First-principles data

## rock-salt BaS
HSE06+D3 results
lattice constant a: 6.312 Å
experiment: a = 6.39 Å (rock salt)